{"compound": "V4MoFe", "space_group": "P4/mmm", "method": "r2SCAN meta-GGA", "magnetic moment per atom [μB per atom]": 0.0}
{"compound": "K2Mn3(HPO3)4", "space_group": "R-3m", "method": "r²SCAN+U", "rate of change of the band gap with pressure [meV/GPa]": -55.0, "computed dE_g/d ln V [eV]": 3.57, "computed logarithmic volume derivative of the minimum direct bandgap [eV]": 3.57, "fractional change in magnetic moment per fractional change in volume": 0.05, "hydrostatic bulk modulus [GPa]": 64.9}
{"compound": "BaLaAuTe2Se", "space_group": "Cmcm", "method": "r²SCAN+rVV10", "DOS-weighted average of E − E_VBM over occupied Au 5d states [eV]": -3.83, "Te 5s orbital occupancy per atom": 1.8, "DOS-weighted average of E − E_VBM over occupied Te 5s states [eV]": -10.57, "Te 5p orbital occupancy per atom": 4.8, "DOS-weighted average of E − E_VBM over occupied Te 5p states [eV]": -2.05, "Se 4p orbital occupancy per atom": 4.9}
{"compound": "GaUBr6", "space_group": "C2/m", "method": "r²SCAN+rVV10", "hole effective mass along [101] [m_e]": 0.67, "hole effective mass along [10−1] [m_e]": 2.2, "effective mass of holes in the b direction [m_e]": 15}
{"compound": "Nd2Zn5Sn", "space_group": "Cmcm", "method": "r2SCAN meta-GGA", "Im ε_inter at ħω = 0.5 eV": 63, "Im ε_inter at ħω = 0.75 eV": 42, "Im ε_inter at ħω = 1 eV": 32, "Im ε_inter at ħω = 1.25 eV": 29, "Im ε_inter at ħω = 1.5 eV": 26, "Im ε_inter at ħω = 2 eV": 17}
{"compound": "BaScMg4", "space_group": "F-43m", "method": "r2SCAN meta-GGA", "bare conduction-electron plasma energy Ep [eV]": 3.14, "energy of the lowest-lying plasmon [eV]": 9.89, "αs (opaque sample) [%]": 37, "fraction of daylight transmitted by a 10-nm-thick film [%]": 23, "mean ε2 over 800–2500 nm (interband only, no Drude term)": 41}
{"compound": "LaPd2Si", "space_group": "Cmcm", "method": "r2SCAN meta-GGA", "worst-axis ρ0λ [×10⁻¹⁶ Ω m²]": 15.5}
{"compound": "ZnW2O6", "space_group": "Cc", "method": "r²SCAN+U", "electron band mass [m_e]": 2.10}
{"compound": "HoCdRhO4", "space_group": "Imma", "method": "r2SCAN meta-GGA", "second-order elastic constant C44 [GPa]": 42.2, "second-order elastic constant C55 [GPa]": 40.3, "second-order elastic constant C66 [GPa]": 31.3}
{"compound": "Mg11Ni4Sn9", "space_group": "Cmmm", "method": "r2SCAN meta-GGA", "distance between the nearest nickel and tin atoms [angstrom]": 2.54, "distance between the nearest magnesium and nickel atoms [angstrom]": 2.66, "distance between the nearest magnesium and tin atoms [angstrom]": 2.94, "shortest Mg–Mg bond length [angstrom]": 3.00}
{"compound": "Nb12Zn3Al", "space_group": "Pmmm", "method": "r2SCAN meta-GGA", "volume per atom [Å3/atom]": 17}
{"compound": "LiInSnSe4", "space_group": "I-4", "method": "r²SCAN+rVV10", "avg. Bader charge (Li) [e]": 0.88, "avg. Bader charge (In) [e]": 1.13, "avg. Bader charge (Sn) [e]": 1.28, "avg. Bader charge (Se) [e]": -0.82}